[HSE06 ΔSCF] SiO2 on the polar faces of GaN, Ga atom (bonded to 4 N at 1.90 to 1.93 Å; 1.9 Å from the defect's centre; 1.5 Å into the GaN from the interface at the N face (000-1) of GaN) at an N dangling bond (backed by three Ga) (charge 0; spin moment 1 μB; 1.0 Å into the GaN from the interface at the N face (000-1) of GaN) in a stack (remark: atoms' shifts narrowly missed their lab check; one small model of the interface; the mean of any spin-split line): Ga 2p binding energy minus its average over interior sites of the GaN without the defect = -0.04 eV
[transition-state theory with Eckart tunneling on PW6B95-D3(BJ)//ωB97X-D3(BJ)] SnCl3 + SiH3Cl abstraction channel of the gas-phase SnCl4 + SiH3 reaction (remark: overstated, as the saddle lies below the reactants): log10(k_∞/cm³ molecule⁻¹ s⁻¹) at 100 °C = -12.4, log10(k_∞/cm³ molecule⁻¹ s⁻¹) at 200 °C = -12.5, log10(k_∞/cm³ molecule⁻¹ s⁻¹) at 300 °C = -12.6, log10(k_∞/cm³ molecule⁻¹ s⁻¹) at 400 °C = -12.6
[r2SCAN+rVV10] tetragonal (P42/nmc) HfO2 with N on 1.56% of the anion sites and F on 1.56% of the anion sites, stress-free, Hf32O62NF cell (remark: this method missed its lab check; linear only in small fields; functionals disagree widely): mean static k value at fixed strain = 126.2, smallest principal component of the clamped static dielectric tensor = 17.5, median principal value of the static relative permittivity tensor, constant strain = 111.6, largest eigenvalue of the static dielectric tensor at fixed strain = 249.6
[PBEsol + Boltzmann transport with a constant mean free path] tetragonal SrAg2Ge2 (I4/mmm), r2SCAN structure (remark: the same calculation in r2SCAN missed its lab check; a component's sign depends on the scattering that is assumed): ordinary R_H (B ∥ a, B → 0, 295 K) = 0.715 ×10⁻¹⁰ m³/C, R_H (ordinary, B → 0, B ∥ c, T = 295 K, negative if electron-like) = -0.593 ×10⁻¹⁰ m³/C, ordinary Hall effect (OHE) coefficient averaged over orientations at 295 K (weak field, negative for electrons) = 0.279 ×10⁻¹⁰ m³/C
[ωB97X-D3(BJ)] post-reaction complex of the ligand exchange MoO2I2 + AlH(CH3)2 → MoH(O)2I + Al(CH3)2I in the gas phase, singlet: entropy relative to the separated reactants at 298 K and 1 bar = -175.9 J/(mol K), r(O–Al) for the extra bond linking the two reactants = 1.81 Å, O–Al Mayer BO (additional inter-reactant bond) = 0.72, Σq_Hirshfeld (atoms of reactant 1) = -0.03 e
[PBEsol on rescaled r2SCAN geometries] W (Im-3m), free-standing 0.67 nm thick (110) film, 3 atomic layers, with 7 N atoms/nm² adsorbed in an ordered layer on the top face, 300 K, current along [001] (remark: not checked against measurements): Sharvin conductance per width G_Sh/W at a Fermi-level offset of -0.2 eV = 8.44 G₀/nm, Sharvin conductance per width G_Sh/W at a Fermi-level offset of -0.1 eV = 9.12 G₀/nm, Sharvin conductance per width G_Sh/W at a Fermi-level offset of +0.1 eV = 6.99 G₀/nm, Sharvin conductance per width G_Sh/W at a Fermi-level offset of +0.2 eV = 6.82 G₀/nm
[r2SCAN-D4//ωB97X-D3(BJ)] gas-phase dissociative ionization e⁻ + Ga(dmae) → Ga + dmae⁺ (rearranged) + 2 e⁻, dmae: 2-dimethylaminoethoxo (remark: not checked against measurements): thermodynamic energy threshold E_thr at 0 K = 9.39 eV
[r2SCAN+rVV10//rev-vdW-DF2] ALD surface step CH3CH2OH* + Cl* → CH3CH2O* + HCl* on Rh(111) with 6.0 nm⁻² of preadsorbed Cl, 1.01 nm² cell (remark: not checked against measurements; the slab's lower magnetic state isn't used): Δ_rE for separately adsorbed species = 1.10 eV
[HSE06 ΔSCF] SiO2 on 4H-SiC(0001) and (000-1) (model 3), C atom (bonded to 3 Si at 1.78 to 1.79 Å; 0.0 Å from the defect's centre; 0.8 Å into the 4H-SiC from the interface at the C face (000-1) of 4H-SiC) at a C dangling bond (backed by three Si) (charge -1; 0.8 Å into the 4H-SiC from the interface at the C face (000-1) of 4H-SiC) in a stack (remark: atoms' shifts narrowly missed their lab check; one small model of the interface): E_B(C 1s, with defect) − E_B(C 1s, same atom without defect) = -2.51 eV
[r2SCAN+rVV10] MoOCl4 adsorbed on hydroxylated monoclinic ZrO2(-111), with 4.5 bridging OH per nm², coverage 0.75 per nm², intact (remark: a bond of the surface opens): shortest bond length between an Cl atom of the adsorbate and an Zr atom of the surface = 2.64 Å, shortest bond length between an Mo atom of the adsorbate and an O atom of the surface = 2.06 Å, smallest H-acceptor separation among surface-donated O-H···O hydrogen bonds = 1.86 Å, largest change in d(Mo–Cl) from the free to the adsorbed molecule = 0.314 Å, largest change in d(Mo–O) from the free to the adsorbed molecule = 0.027 Å
[RPBE ΔSCF on r2SCAN+rVV10 geometries] gaseous hydrazine (N2H4), N atom (bonded to 2 H and N; one of 2 alike), isolated molecule: N 1s core ionization energy (vacuum-level reference, calibrated using one measured peak) = 405.93 eV, N 1s XPS peak shift in binding energy, referenced to N with 3 bonded H neighbours in NH3 vapour = 0.41 eV
[transition-state theory on ωB97M-V//r2SCAN+rVV10] OH-terminated α-cristobalite SiO2(101), 4.9 single SiOH/nm², reaction O-SiMe2(NMe2)* + NH2 → O-SiMe(NMe2)(CH2)* + NH3 (hydrogen abstraction by a radical; following O-H* + SiMe2(NMe2)2 → O-SiMe2(NMe2)* + HNMe2; the grafted Si is bonded to one O of the surface), 1.63 nm² cell (remark: not checked against measurements; depends on whether the radical takes a hydrogen bond): log k (base 10, s⁻¹) referenced to the adsorbed state, T = 300 °C = 7.6